First-principles data

Formula; Symmetry; Case; Theory; Remark; Result
amorphous Al2O3 with 7.2 OH per nm²; -; reaction O-H* + BCl3 → O-BCl2* + HCl, 1.11 nm² cell; r²SCAN+rVV10; "not checked against measurements; one patch of a glass that a learned potential made; the slab has a lower form"; reaction energy from the separated reactants to the separated products, with the surface annealed -1.23 eV
amorphous InGaZnO4 of low density (4.75 g/cm³); -; "O atom (bonded to 3 Ga; 2.95 Å from the defect) at an O vacancy holding one H (charge -1; as H on metal; the missing O was bonded to 1 Ga and 2 Zn; nearest metals Ga at 1.8 Å, Zn at 2.3 Å, Zn at 2.7 Å, In at 3.1 Å and Ga at 3.8 Å)"; HSE06 on r²SCAN geometries; "such values missed their lab check; a learned potential made the glass; metals trap two of the electrons, and in HSE06 such forms are almost never as stable as charge +1"; nuclear quadrupole coupling constant C_Q of ¹⁷O 5.53 MHz
GeSi₃; P4̄m2, #115; Gd on the Si site, ordered alloy, Wyckoff 2g, site coordination 2 Si + 2 Ge, d_avg = 2.38 Å; r²SCAN with HSE06 band edges; this method missed its lab check; "highest stable charge state 1 e; minimum stable charge state -1 e"
carbon-depositing step CH₂C* → CH₂* + C* on the (321) face of molybdenum; -; -; optB88-vdW//rev-vdW-DF2; the same calculation in rev-vdW-DF2 missed its lab check; barrier height from the adsorbed reactant to the transition state 1.10 eV
vacuum-separated HfO₂ (001) slab containing 2 cation planes and constructed from the non-centrosymmetric orthorhombic structure (space group Pca2_1); -; polar axis ∥ c, bare, relaxed in-plane cell, as-cut areas, +/− faces defined by as-cut P; PBEsol on r²SCAN+rVV10 geometries; not checked against measurements; energy of the uncleaved crystal above the bulk monoclinic phase (space group P21/c) 60.0 meV per cation
methyl-terminated OSG (SiCOH) with Me/Si = 1.0 (Si₂₂C₂₂O₃₃H₆₆ cell); -; one Ne atom, at the bottleneck of one simulation cell, centered 1.57 Å from the nearest atom of the unperturbed glass, shortest guest–host contact Ne···H 2.44 Å; r²SCAN+rVV10; "not checked against measurements; the glass is a bond-switching model; what the saddle joins is unconfirmed; the barrier is only a lower bound for its path; one of the path's saddles is unconfirmed, so the barrier may be too low"; "percolation barrier for permeation through the glass, measured from the free gas 0.13 eV; migration barrier from the lowest-energy site to the highest saddle point on the most favorable path through the glass 0.26 eV; ΔE_ZPE for the barrier to permeation 0.01 eV"
tetragonal-phase Hf₀.₅Zr₀.₅O₂ with space group P42/nmc; -; film constrained in plane to the (101) net of the polar phase, biaxially strained by -2%, own lowest-energy orientation, alloy modeled by one Hf₁₆Zr₁₆O₆₄ SQS; PBEsol; not checked against measurements; calculated VBM–CBM gap 4.2 eV
beta-Si₃N₄; -; Si-on-N antisite, minimum-energy configuration at every charge state; r²SCAN; not checked against measurements; "relaxation volume in charge state +2 with the Fermi level at the valence band maximum 14.9 Å³; ΔV_rel (q = +2, E_F = E_C) 19.5 Å³"
dissociative electron ionisation of an isolated WOCl molecule giving neutral WCl, O⁺ and 2 outgoing electrons; -; -; ωB97M-V//ωB97X-D3(BJ); not checked against measurements; thermochemical reaction threshold ΔE(0 K) 21.24 eV
reaction Cu(dmap)2* → Cu(dmap)* + dmap* on Al-terminated θ-CuAl2(001) precovered with 15.9 Al per nm²; -; 1.83 nm² cell, dmap: 1-dimethylamino-2-propoxide; RPBE//rev-vdW-DF2; "an adsorbed state may be short-lived; the surface itself rearranges"; barrier height from the adsorbed reactant to the transition state 0.29 eV
H-containing amorphous SiBCN (8 at.% H, simulated as Si₂₈B₂₄N₅₄C₈H₁₀); -; reaction Si-C + HF → Si-F + H-C of one molecule with one Si-C bond, one reaction site chosen for its low-lying saddle point, scissile bond 1.82 Å, target Si with a first shell of 3 N and 1 C, leaving C with 1 B and 2 Si at 106° and 133° to the scissile bond; r²SCAN+rVV10; "the glass is a bond-switching model; this glass's gap and easiest reactions may be those of defects"; "calculated E_g(Γ) before the molecule arrives 2.49 eV; calculated supercell band gap at Γ with the unreacted molecule nearby 2.81 eV"
CuAu-type InGaAs₂; -; Ga monovacancy, ordered alloy, lowest-energy configuration for each charge state; DD-r²SCAN; not checked against measurements; "charge-state transition level (2−/3−) referenced to the VBM 0.54 eV; linear pressure coefficient of ε(-2/-3) − E_VBM -2 meV/GPa; ∂(E_CBM − ε(-2/-3))/∂P 102 meV/GPa"
Al(CH₃CH(CH₂)CH₃)2F surface species on the Al-terminated (110) facet of γ-phase TiAl; -; -; rev-vdW-DF2; this method missed its lab check; "adsorption energy (negative values indicate binding) -1.71 eV; formation energy w.r.t. Al(s) + CH₄(g) + HF(g) + H₂(g) 2.09 eV"
amorphous 10:1:1 indium-gallium-zinc oxide; -; "H atom (of a hydroxyl; nearest O at 0.994 and 1.68 Å; its O has Zn at 1.98 Å (which has 5 O), Zn at 2.11 Å (4 O), In at 2.28 Å (5 O)) at an O vacancy holding two H (charge +2; as one H on metal and a hydroxyl; the missing O was bonded to 2 In, 1 Ga and 1 Zn; nearest metals In at 2.1 Å, Zn at 2.2 Å, In at 2.2 Å, Ga at 2.4 Å and Ga at 3.7 Å)"; LAK on r²SCAN geometries; "such values missed their lab check, which had only other elements; a learned potential made the glass"; "electric quadrupole coupling constant C_Q of the ²H nucleus 0.205 MHz; electric field gradient asymmetry parameter 0.04"
a-SiO₂ film with W(110) top and bottom electrodes and 1.8 × 10¹⁴ extra O atoms/cm²; -; -; LAK; one small model of the interface; electrons gained by the electrode per interface area (QTAIM/Bader) -5.30 per nm²
rutile modification of TiO₂; -; (100) film clamped to the lattice of RhO2, space group Pnn2, the ideal rutile cell's axes; PBEsol on r²SCAN+rVV10 geometries; this method missed its lab check; "high-frequency dielectric constant along a 7.60; high-frequency dielectric constant along b 7.42; high-frequency dielectric constant along c 8.07"
H₂O/hydroxylated m-ZrO₂(1̄11), bridging OH density 4.5 nm⁻²; -; associative (non-dissociative) adsorption at 0.75 nm⁻²; RPBE-D3//r²SCAN+rVV10; "not checked against measurements; a bond of the surface opens"; E_ads (negative for stable adsorption) -1.00 eV
gas-phase dissociative electron attachment e⁻ + GeCl2(NMe2) → GeCl2⁻ + NMe2; -; -; ωB97M-V//ωB97X-D3(BJ); not checked against measurements; thermochemical reaction threshold ΔE(0 K) -0.27 eV
Ca-Ti co-doped wurtzite AlN with 16.7% Ca and 16.7% Ti on the cation sites; -; (0001) thin film under -2% biaxial strain, one quasirandom Al₃₂Ca₈Ti₈N₄₈ supercell; PBEsol; the same calculation in r2SCAN+rVV10 missed its lab check; kt² 4.7 %
α-quartz SiO₂(0001) surface with 9.7 geminal OH groups per nm²; -; "etch step (*O)SiF3 + HCl(g) + H2O(g) → *OH + H2O(g) + SiClF3(g) (HCl breaking the last Si-O back bond, with H2O as the proton's relay; once the site has reacted with 1 HF), 1.44 nm² surface cell"; RPBE//r²SCAN+rVV10; "r2SCAN+rVV10 missed its lab check on barriers; a better way to the gas may need less; a proton is already shared or passed in the adsorbed state"; overall energy barrier (largest increase from any state to a subsequent one, including desorption) 1.94 eV
amorphous 5:1:3 indium-gallium-zinc oxide; -; "O atom (bonded to 3 In; 1.68 Å from the defect) at interstitial H (charge +1; as a hydroxyl; nearest metals In at 2.5 Å, In at 2.6 Å, In at 2.7 Å, In at 2.7 Å and In at 3.0 Å)"; r²SCAN; "not checked against measurements; a learned potential made the glass; without the cell's charged background, about 0.2 eV higher per unit of positive charge; with the core hole its sign may differ"; "O 1s binding energy shift in the initial-state approximation, relative to the O mean in the pristine film 0.14 eV; initial-state O 1s core-level binding energy shift relative to the same atom in the defect-free structure 0.50 eV"
4H-SiC; P63mc; P on Si's site next to interstitial F, 4H polytype, charge 0, on the Si site with 4 C at 1.88 to 1.89 Å; r²SCAN; -; "Q_C (Bader, single atom at r = 2.8 Å from the defect centre) -2.67 e; Q_C (Bader, single atom at r = 2.9 Å from the defect centre) -2.48 e; Q_Si (Bader, single atom at r = 3.1 Å from the defect centre) 2.75 e; mean Bader charge on 2 C atoms at 3.3 Å from the defect centre -2.69 e; Q_Si (Bader, single atom at r = 4.0 Å from the defect centre) 2.73 e"
amorphous 3:1:2 indium-gallium-zinc oxide; -; "Zn atom (bonded to 4 O; 3.40 Å from the defect) at an O vacancy (charge 0; the missing O was bonded to 1 In and 3 Zn; nearest metals In at 1.7 Å, Zn at 2.0 Å, Zn at 2.3 Å, Zn at 2.5 Å and Zn at 3.4 Å)"; r²SCAN; "not checked against measurements; a learned potential made the glass; it may ionize in a larger cell; with the core hole its sign may differ"; "Zn 1s binding energy shift in the initial-state approximation, relative to the Zn mean in the pristine film 0.12 eV; initial-state Zn 1s core-level binding energy shift relative to the same atom in the defect-free structure 0.01 eV"
Si(100)-2×1 fully terminated by H–Si–Si–H dimers; -; reaction Si-H* + Si2H6 → Si-SiH3* + SiH4 (ligand exchange on a hydrogen-ended surface), 1.18 nm² supercell; HSE06-D3(BJ)//r²SCAN+rVV10; its k-points omit Γ, so the gap may be too wide; lowest unoccupied energy level of the product slab with respect to vacuum, without any gaseous by-product -3.38 eV
aluminum–ligand bond scission Al(N(CH₃)₂)(C₂H₅)₂* → Al(C₂H₅)₂* + N(CH₃)₂* on Al/Sc-terminated Al₃Sc(111); -; -; rev-vdW-DF2; this method missed its lab check; "barrier height from the adsorbed reactant to the transition state 0.61 eV; transition-state energy relative to the gas-phase reactant -1.26 eV"
otherwise clean GaAs(001)-c(4×4)α; -; reaction CH3* → CH3(g) (desorption of a radical) at a surface Ga atom, a neighbouring As bears nothing, the dimer is the middle one of its block, 1.28 nm² cell; r²SCAN+rVV10; not checked against measurements; desorption energy 1.86 eV
Sn_n (n = 4) on O-precovered Ru(0001) (¼ ML O in hcp hollows, 2×2 periodicity); -; minimum-energy configuration found, non-reacted with the surface; RPBE; the same calculation in r2SCAN+rVV10 missed its lab check; "average adatom–adatom binding energy per atom of the cluster, isolated-adatom reference (positive = attractive) -0.09 eV; energy cost of splitting off one atom as an isolated adatom -0.38 eV; E_bind per atom, free-atom reference (positive = stable) 3.37 eV; dissociation energy into adsorbed 2-atom and 2-atom clusters 0.05 eV"
amorphous 5:1:6 indium-gallium-zinc oxide; -; "Zn atom (bonded to 5 O; to 4 O without the defect; 2.36 Å from the defect) at interstitial H (charge -1; as a hydroxyl; nearest metals Zn at 2.3 Å, Zn at 2.4 Å, Zn at 2.8 Å, Zn at 2.8 Å and In at 2.8 Å)"; HSE06 on r²SCAN geometries; "such values missed their lab check; a learned potential made the glass; it may ionize in a larger cell; metals trap two of the electrons, and in HSE06 such forms are almost never as stable as charge +1; includes a lasting rearrangement of the glass"; zinc-67 quadrupolar coupling C_Q -10.2 MHz
one Rh interstitial in organosilicate glass (SiCOH) with one CH3 per Si; -; charge state +1, E_F at midgap, averaged over the lowest-energy site of each cell; PBEsol on r²SCAN geometries; "not checked against measurements; the glass is a bond-switching model; this method may prefer other sites"; "formation energy with μ_Rh = E(bulk Rh) 4.67 eV; insertion energy relative to an isolated Rh atom -2.00 eV"
gas-phase dissociative electron attachment e⁻ + AlCl2(dmae) → AlCl2 + dmae⁻; -; dmae: 2-dimethylaminoethoxo; r²SCAN-D4//ωB97X-D3(BJ); not checked against measurements; thermochemical reaction threshold ΔE(0 K) 4.16 eV
aqueous equilibrium [GaF4(H2O)2]⁻ + F⁻ ⇌ [GaF5]²⁻ + 2 H2O; -; -; ωB97M-V/C-PCM//B3LYP-D4 with no outer waters; the same calculation in ωB97M-V/SMD missed its lab check; log K for binding at 25 °C 12.4
gas-phase dissociative ionization e⁻ + MoO2Cl(OtBu) → MoO2(OtBu) + Cl⁺ + 2 e⁻; -; -; ωB97M-V//ωB97X-D3(BJ); not checked against measurements; thermochemical reaction threshold ΔE(0 K) 17.22 eV